Computed values

LaScGe (I4/mmm, No. 139)
functional: r2SCAN
volume: 26.1 Å3/atom

TiVGeC (P63mc)
functional: r2SCAN
volume: 12.5 Å3/atom

C$_2$ONSF (203) surface (Pca2$_1$, No. 29)
functional: r2SCAN+D4
surface energy: 0.12 J m⁻²

YZrFe$_4$ (F$\bar{4}$3m, No. 216)
functional: r2SCAN
magnetic moment per atom: 1.16 Bohr magnetons per atom

γ-diindium triselenide
functional: DD-RSH-CAM with spin-orbit coupling
calculated difference between the lowest direct and fundamental band gaps (E$_{dir}$ − E$_g$) in DD-RSH-CAM: 0.00 eV

RbCaF3 (Pm-3m)
functional: r2SCAN+rVV10
magnetic moment per atom: 0.00 Bohr magnetons per atom

MgCdO2 (R-3m)
functional: AFQMC on cohesion (with the RPA's size correction)
AFQMC cohesive energy: 4.126 eV/atom
correlation share of E$_{coh}$: 40 %

pyrochlore yttrium hafnate (Fd$\bar{3}$m, No. 227)
functional: HSE06
calculated smallest direct gap: 4.80 eV

YIrGe$_2$ (Immm, No. 71)
functional: r2SCAN
energy change ΔE on loss of yttrium as a solid: 2.70 eV per Y atom

AlSi6As (R3m)
functional: r2SCAN+rVV10
enthalpy of formation: 0.01 eV/atom

ScCo$_3$SiC (P6/mmm, No. 191)
functional: r2SCAN
bulk modulus K: 226 GPa

Sr$_2$ZnN$_2$ (I4/mmm, No. 139)
functional: HSE06 under pressure (with r2SCAN's cells and pressures)
volume deformation potential a$_V$ of the smallest direct HSE06 gap: -1.53 eV